Simulation summary

Calculations on a $\mathrm{Ta_{Zr}}$ center in orthorhombic perovskite PbZrO$_{3}$ (space group Pbam) with DD-RSH-CAM (remark: this charge state isn't settled) yield a distance from the Ta atom to its nearest neighbour, O (charge +1) of 1.91 Å, a displacement of the Ta atom from the lattice site (charge +1) of 0.02 Å, a distance from the Ta atom to its nearest neighbour, O (charge 0) of 1.94 Å, a displacement of the Ta atom from the lattice site (charge 0) of 0.06 Å, a distance from the Ta atom to its nearest neighbour, O (charge -3) of 1.97 Å and a displacement of the Ta atom from the lattice site (charge -3) of 0.37 Å.